Relaxed structures from a DFT study of Fe on In's site at the antiphase boundary on (110) in InP (F-43m)

They can include metastable forms and reference structures, such as a clean host or a free molecule. Learned potentials proposed many of the starting structures, and made any amorphous part.

A guest at one site (FeIn95P96, net moment 5 μB), relaxed in r2SCAN:
192
Lattice="0 11.8138 0 -12.5304 0 0 0 0 33.4291" pbc="T T T"
P -8.372 4.735 1.016
P -4.157 4.735 1.016
P 0.001 4.749 1.007
P -8.355 10.667 1.005
P -4.175 10.667 1.005
In -10.463 3.244 1.107
In -2.066 3.244 1.107
In -6.265 3.284 1.082
In -10.472 9.232 1.107
In -6.265 9.192 1.085
In -2.057 9.232 1.107
P 0 10.778 1.17
In -8.384 0.343 3.076
In -4.146 0.343 3.075
Fe 0 0.35 3.099
In -8.359 6.238 3.075
In -4.17 6.238 3.075
In 0.001 6.239 3.075
P -10.575 1.7 3.172
P -1.955 1.7 3.172
P -6.265 1.798 3.171
P -10.446 7.717 3.175
P -6.265 7.704 3.173
P -2.084 7.717 3.175
P 0.001 10.769 4.999
P -8.37 4.745 5.136
P -4.16 4.745 5.136
P 0 4.76 5.144
P -8.353 10.678 5.146
P -4.176 10.678 5.146
In -10.46 3.265 5.226
In -2.069 3.265 5.226
In -10.467 9.247 5.24
In -2.062 9.247 5.239
In -6.265 3.301 5.255
In -6.265 9.208 5.258
In -8.35 0.189 7.325
In -4.179 0.19 7.325
In 0.001 0.172 7.258
P -10.444 1.716 7.338
P -6.265 1.731 7.346
P -2.085 1.716 7.338
In -8.371 6.095 7.306
In -4.158 6.095 7.306
In 0.001 6.097 7.317
P -6.265 7.619 7.335
P -10.452 7.65 7.326
P -2.077 7.65 7.326
P -10.445 2.701 9.327
P -6.265 2.717 9.332
P -2.084 2.701 9.326
In -8.362 4.247 9.35
In -4.168 4.247 9.35
P -10.441 8.612 9.325
P -6.265 8.598 9.328
P -2.089 8.612 9.325
In 0 10.145 9.325
In 0.001 4.244 9.351
In -8.348 10.146 9.352
In -4.182 10.146 9.352
In -10.439 1.129 11.416
In -6.265 1.134 11.42
In -2.09 1.129 11.416
In -10.444 7.036 11.419
In -6.265 7.031 11.421
In -2.086 7.036 11.419
P -8.356 5.568 11.534
P -4.173 5.568 11.534
P 0 5.567 11.534
P -8.35 11.475 11.534
P -4.179 11.475 11.534
P 0.001 11.476 11.509
P -10.442 2.62 13.515
P -6.265 2.624 13.519
P -2.087 2.62 13.515
P -10.441 8.532 13.514
P -6.265 8.528 13.516
P -2.088 8.532 13.514
In -8.355 4.097 13.614
In -4.174 4.097 13.614
In 0 4.097 13.614
In -8.351 10.006 13.613
In -4.178 10.006 13.613
In 0 10.008 13.597
In -10.442 1.147 15.616
In -6.265 1.149 15.618
In -2.088 1.147 15.616
In -10.442 7.057 15.615
In -6.265 7.054 15.617
In -2.087 7.057 15.615
P -8.355 5.579 15.692
P -4.175 5.579 15.692
P 0.001 5.579 15.692
P -8.353 11.485 15.694
P -4.177 11.485 15.694
P 0.001 11.483 15.683
P -10.442 2.624 17.709
P -6.265 2.626 17.71
P -2.087 2.624 17.709
P -10.442 8.532 17.709
P -6.265 8.531 17.71
P -2.088 8.532 17.709
In -8.354 4.102 17.787
In -4.175 4.102 17.787
In 0.001 4.102 17.787
In -8.353 10.008 17.788
In -4.177 10.008 17.788
In 0.001 10.009 17.782
In -10.442 1.144 19.79
In -6.265 1.146 19.79
In -2.088 1.144 19.79
In -10.442 7.053 19.79
In -6.265 7.051 19.791
In -2.087 7.053 19.79
P -8.354 5.576 19.887
P -4.175 5.576 19.887
P 0.001 5.576 19.887
P -8.353 11.483 19.887
P -4.177 11.483 19.887
P 0.001 11.482 19.885
P -10.442 2.614 21.87
P -6.265 2.616 21.869
P -2.087 2.614 21.87
P -10.442 8.522 21.87
P -6.265 8.521 21.87
P -2.088 8.522 21.87
In -8.354 4.082 21.985
In -4.175 4.082 21.985
In 0.001 4.082 21.985
In -8.353 9.989 21.984
In -4.177 9.989 21.984
In 0.001 9.99 21.987
In -10.442 1.29 24.054
In -6.265 1.291 24.053
In -2.088 1.29 24.054
P -8.354 5.658 24.075
P -4.175 5.658 24.075
P 0.001 5.659 24.074
In -10.442 7.199 24.055
In -6.265 7.197 24.054
In -2.088 7.199 24.055
P -8.353 11.565 24.073
P -4.177 11.565 24.073
P 0.001 11.565 24.081
In -10.442 3.141 26.09
In -6.265 3.144 26.088
In -2.087 3.141 26.09
P -8.354 4.681 26.068
P -4.175 4.681 26.068
P 0.001 4.681 26.067
In -6.265 9.05 26.089
In -10.442 9.051 26.091
In -2.088 9.051 26.091
P -8.352 10.59 26.067
P -4.177 10.59 26.067
P 0 10.589 26.077
In 0 0.349 28.178
In -8.35 0.351 28.159
In -4.179 0.351 28.159
In -8.356 6.258 28.159
In -4.174 6.258 28.158
In 0.001 6.258 28.156
P -10.441 1.817 28.274
P -6.265 1.824 28.274
P -2.088 1.817 28.274
P -10.443 7.727 28.274
P -6.265 7.721 28.269
P -2.086 7.727 28.274
P -8.351 10.664 30.249
P -4.179 10.664 30.249
P -8.359 4.77 30.26
P -4.17 4.77 30.26
P 0.001 4.766 30.254
P 0.001 10.674 30.286
In -10.444 3.288 30.352
In -6.265 3.3 30.352
In -2.086 3.288 30.352
In -10.444 9.195 30.355
In -6.265 9.184 30.352
In -2.085 9.195 30.355
In -8.352 0.33 32.344
In -4.178 0.33 32.344
In 0 0.322 32.406
P -10.442 1.8 32.424
P -6.265 1.807 32.419
P -2.087 1.8 32.424
In -8.37 6.239 32.366
In -4.159 6.239 32.366
In 0 6.241 32.353
P -10.454 7.734 32.446
P -6.265 7.699 32.433
P -2.076 7.734 32.446

A guest at one site (FeIn95P96, net moment 3 μB), relaxed in r2SCAN:
192
Lattice="0 11.8138 0 -12.5304 0 0 0 0 33.4291" pbc="T T T"
P -8.362 4.741 1.019
P -4.168 4.741 1.019
P 0 4.74 1.016
P -8.351 10.642 1.01
P -4.179 10.642 1.01
In -10.448 3.257 1.106
In -6.265 3.274 1.088
In -2.081 3.257 1.106
In -10.445 9.173 1.099
In -6.265 9.161 1.094
In -2.084 9.173 1.099
P 0 10.657 1.096
In -8.351 0.317 3.082
In -4.178 0.317 3.082
In -8.368 6.216 3.102
In -4.162 6.217 3.102
In 0 6.209 3.102
In 0 0.297 3.221
P -10.445 1.778 3.206
P -6.265 1.794 3.179
P -2.085 1.778 3.206
P -10.452 7.701 3.195
P -6.265 7.68 3.193
P -2.078 7.701 3.196
P -8.375 4.729 5.17
P -4.155 4.729 5.17
P 0 4.723 5.169
P -8.354 10.664 5.156
P -4.175 10.664 5.156
In -10.455 3.231 5.33
In -2.075 3.231 5.33
In -6.265 3.296 5.27
In -10.449 9.208 5.283
In -6.265 9.205 5.266
In -2.08 9.208 5.283
P 0.001 10.691 5.41
Fe 0 0.387 7.154
In -8.37 0.195 7.323
In -4.16 0.195 7.323
In -8.341 6.083 7.33
In -4.189 6.083 7.33
In 0 6.08 7.328
P -10.432 7.61 7.336
P -6.265 7.63 7.347
P -2.098 7.61 7.336
P -10.558 1.606 7.404
P -1.972 1.606 7.404
P -6.265 1.726 7.351
In 0.001 10.28 9.13
P -10.441 2.698 9.333
P -6.265 2.702 9.342
P -2.088 2.698 9.333
P -6.265 8.608 9.337
P -10.467 8.67 9.274
P -2.062 8.67 9.274
In -8.34 10.159 9.35
In -8.354 4.233 9.353
In -4.175 4.233 9.352
In 0.001 4.231 9.363
In -4.189 10.159 9.35
In -6.265 1.129 11.424
In -10.439 1.154 11.418
In -2.091 1.154 11.417
In -6.265 7.036 11.42
In -10.46 7.088 11.391
In -2.069 7.088 11.391
P 0.001 11.503 11.405
P -8.375 5.598 11.515
P -4.155 5.598 11.515
P 0 5.597 11.523
P -8.358 11.484 11.534
P -4.172 11.485 11.535
P -10.445 2.641 13.514
P -2.084 2.641 13.514
P -6.265 2.654 13.502
P -6.265 8.537 13.514
P -10.443 8.555 13.5
P -2.086 8.555 13.5
In 0.001 10.03 13.524
In -8.362 4.125 13.597
In -4.167 4.125 13.597
In 0.001 4.124 13.603
In -8.348 10.02 13.61
In -4.181 10.02 13.61
In -10.442 1.162 15.607
In -6.265 1.175 15.603
In -2.087 1.163 15.607
In -10.446 7.075 15.603
In -6.265 7.067 15.613
In -2.083 7.074 15.603
P 0.001 11.495 15.631
P -8.358 5.596 15.683
P -4.172 5.596 15.683
P 0.001 5.595 15.688
P -8.349 11.504 15.687
P -4.18 11.504 15.687
P -10.443 2.633 17.704
P -6.265 2.641 17.703
P -2.086 2.633 17.704
P -10.44 8.548 17.697
P -6.265 8.542 17.706
P -2.089 8.548 17.697
In 0.001 10.024 17.744
In -8.357 4.114 17.776
In -4.172 4.114 17.776
In 0.001 4.112 17.78
In -8.35 10.023 17.779
In -4.179 10.023 17.779
In -10.443 1.151 19.783
In -6.265 1.155 19.781
In -2.087 1.151 19.783
In -10.443 7.064 19.778
In -6.265 7.058 19.784
In -2.086 7.064 19.779
P -8.356 5.584 19.879
P -4.173 5.584 19.879
P 0.001 5.585 19.88
P -8.352 11.491 19.882
P -4.177 11.491 19.882
P 0.001 11.486 19.86
P -10.443 2.616 21.865
P -6.265 2.62 21.864
P -2.086 2.616 21.865
P -10.442 8.526 21.863
P -6.265 8.523 21.866
P -2.088 8.526 21.863
In -8.355 4.086 21.976
In -4.174 4.086 21.976
In 0.001 4.086 21.977
In -8.352 9.993 21.977
In -4.177 9.993 21.977
In 0.001 9.995 21.969
In -10.442 1.29 24.049
In -6.265 1.291 24.046
In -2.088 1.29 24.049
In -10.442 7.198 24.046
In -6.265 7.195 24.049
In -2.087 7.198 24.046
P -8.354 5.657 24.07
P -4.175 5.657 24.07
P 0.001 5.657 24.07
P -8.353 11.565 24.07
P -4.177 11.565 24.07
P 0.001 11.564 24.071
In -10.442 3.137 26.088
In -6.265 3.14 26.084
In -2.087 3.137 26.088
P -8.355 4.678 26.063
P -4.175 4.678 26.063
P 0.001 4.678 26.063
In -10.442 9.046 26.085
In -6.265 9.044 26.086
In -2.087 9.046 26.085
P -8.353 10.584 26.062
P -4.177 10.584 26.062
P 0.001 10.585 26.067
In -8.352 0.342 28.155
In -4.177 0.342 28.155
In 0 0.339 28.172
In -8.356 6.249 28.158
In -4.174 6.249 28.158
In 0 6.249 28.157
P -10.442 1.808 28.271
P -6.265 1.812 28.266
P -2.088 1.808 28.271
P -10.443 7.72 28.269
P -6.265 7.714 28.267
P -2.086 7.72 28.269
P -8.352 10.657 30.249
P -4.177 10.657 30.249
In -6.265 3.278 30.348
P -8.357 4.75 30.253
P -4.172 4.75 30.253
P 0 4.749 30.252
P 0 10.665 30.283
In -10.444 3.27 30.356
In -2.086 3.27 30.356
In -10.444 9.185 30.352
In -6.265 9.179 30.35
In -2.086 9.185 30.352
In -8.35 0.313 32.352
In -4.179 0.313 32.352
In 0 0.311 32.405
P -10.441 1.787 32.437
P -6.265 1.795 32.425
P -2.089 1.787 32.437
In -8.359 6.221 32.356
In -4.171 6.221 32.356
In 0 6.221 32.353
P -10.445 7.702 32.43
P -6.265 7.691 32.426
P -2.085 7.702 32.43

A guest at one site (FeIn95P96, net moment 5 μB), relaxed in r2SCAN:
192
Lattice="0 11.8138 0 -12.5304 0 0 0 0 33.4291" pbc="T T T"
P -12.527 4.751 1.017
P -8.356 4.751 1.017
P -4.176 4.758 1.004
P -4.176 10.647 1.017
P -12.52 10.681 1.029
P -8.363 10.681 1.029
In -10.441 3.272 1.135
In -6.264 3.282 1.083
In -2.088 3.282 1.083
In -10.441 9.189 1.092
In -6.281 9.186 1.103
In -2.071 9.186 1.103
In -4.176 0.335 3.079
In -12.498 0.373 3.1
In -8.385 0.373 3.1
In -12.508 6.199 3.12
In -8.375 6.198 3.12
In -4.176 6.234 3.085
P -6.266 1.807 3.178
P -2.086 1.807 3.178
P -10.441 7.704 3.185
P -6.282 7.686 3.19
P -2.07 7.686 3.191
P -10.441 1.906 3.325
P -4.176 10.67 5.149
P -12.383 4.642 5.15
P -8.5 4.642 5.15
P -4.176 4.751 5.151
P -12.527 10.68 5.153
P -8.355 10.68 5.153
Fe -10.442 3.29 5.266
In -6.3 3.308 5.267
In -2.052 3.308 5.267
In -10.441 9.213 5.264
In -6.269 9.211 5.259
In -2.083 9.211 5.259
P -10.442 1.842 7.241
In -12.487 0.235 7.305
In -8.396 0.235 7.305
In -4.177 0.194 7.322
In -12.513 6.06 7.29
In -8.37 6.06 7.29
In -4.176 6.093 7.319
P -10.441 7.623 7.336
P -6.276 7.616 7.324
P -2.077 7.616 7.324
P -6.27 1.726 7.352
P -2.083 1.726 7.352
P -10.442 2.71 9.289
P -6.264 2.707 9.341
P -2.089 2.707 9.341
P -10.442 8.607 9.323
P -6.283 8.611 9.308
P -2.07 8.611 9.308
In -4.177 10.137 9.34
In -12.514 10.166 9.335
In -8.37 10.166 9.335
In -8.352 4.246 9.356
In -4.176 4.247 9.357
In 0 4.246 9.356
In -10.442 1.136 11.396
In -6.261 1.126 11.42
In -2.092 1.126 11.42
In -10.442 7.039 11.42
In -6.271 7.047 11.413
In -2.083 7.047 11.413
P -8.354 5.573 11.535
P -4.177 5.584 11.532
P 0 5.573 11.535
P -12.529 11.479 11.524
P -8.355 11.479 11.524
P -4.177 11.464 11.527
P -10.442 2.623 13.502
P -6.263 2.625 13.514
P -2.091 2.625 13.514
P -10.442 8.533 13.516
P -6.268 8.534 13.514
P -2.086 8.534 13.514
In -8.353 4.099 13.61
In -4.177 4.106 13.608
In 0 4.098 13.61
In -12.529 10.01 13.608
In -8.356 10.01 13.608
In -4.177 10.006 13.613
In -10.442 1.151 15.607
In -6.264 1.152 15.614
In -2.09 1.152 15.614
In -10.442 7.056 15.614
In -6.267 7.057 15.613
In -2.087 7.057 15.613
P -8.355 5.578 15.691
P -4.177 5.582 15.691
P 0 5.578 15.691
P -8.354 11.489 15.688
P -4.177 11.487 15.691
P -0.001 11.489 15.688
P -10.443 2.625 17.704
P -6.265 2.626 17.709
P -2.089 2.626 17.709
P -10.443 8.533 17.707
P -6.267 8.533 17.707
P -2.088 8.533 17.707
In -8.355 4.102 17.785
In -4.177 4.104 17.784
In 0 4.102 17.785
In -8.354 10.01 17.782
In -4.177 10.009 17.785
In 0 10.01 17.782
In -10.443 1.145 19.786
In -6.265 1.145 19.788
In -2.089 1.145 19.788
In -10.443 7.052 19.788
In -6.267 7.052 19.787
In -2.088 7.052 19.787
P -8.355 5.576 19.885
P -4.177 5.577 19.884
P 0 5.576 19.885
P -8.354 11.483 19.883
P -4.177 11.482 19.884
P 0 11.483 19.883
P -10.442 2.613 21.868
P -6.266 2.614 21.868
P -2.089 2.614 21.867
P -10.442 8.521 21.868
P -6.266 8.521 21.868
P -2.088 8.521 21.867
In -8.354 4.082 21.983
In -4.177 4.082 21.981
In 0 4.082 21.982
In -8.354 9.989 21.982
In -4.177 9.988 21.982
In 0 9.989 21.982
In -10.442 1.29 24.053
In -6.265 1.289 24.051
In -2.089 1.289 24.051
P -8.354 5.656 24.073
P -4.177 5.658 24.071
P 0 5.656 24.073
In -10.442 7.196 24.051
In -6.266 7.196 24.051
In -2.088 7.196 24.051
P -8.354 11.564 24.072
P -4.177 11.563 24.072
P 0 11.564 24.072
In -10.442 3.139 26.093
In -6.265 3.141 26.086
In -2.089 3.141 26.086
P -8.354 4.679 26.066
P -4.177 4.681 26.064
P 0 4.679 26.066
In -10.442 9.048 26.087
In -6.267 9.048 26.088
In -2.087 9.048 26.088
P -8.354 10.588 26.066
P -4.177 10.586 26.065
P 0 10.588 26.066
In -4.177 0.348 28.156
In -8.354 0.351 28.157
In 0.001 0.351 28.157
In -8.354 6.252 28.159
In -4.177 6.256 28.155
In 0.001 6.252 28.159
P -10.442 1.819 28.28
P -6.264 1.817 28.269
P -2.089 1.817 28.269
P -10.442 7.721 28.269
P -6.267 7.722 28.27
P -2.087 7.722 28.27
P -4.177 10.663 30.249
P -8.353 4.759 30.257
P -4.177 4.765 30.253
P 0 4.759 30.257
In -10.442 9.192 30.348
In -6.268 9.192 30.349
In -2.085 9.192 30.349
P -12.529 10.669 30.253
P -8.355 10.669 30.253
In -10.442 3.284 30.367
In -6.263 3.285 30.35
In -2.091 3.285 30.35
In -12.527 0.327 32.354
In -8.356 0.327 32.354
In -4.176 0.317 32.353
P -6.263 1.798 32.424
P -2.09 1.798 32.425
In -12.528 6.234 32.357
In -8.356 6.234 32.357
In -4.176 6.245 32.351
P -10.442 7.714 32.428
P -6.271 7.716 32.432
P -2.082 7.716 32.432
P -10.442 1.806 32.453
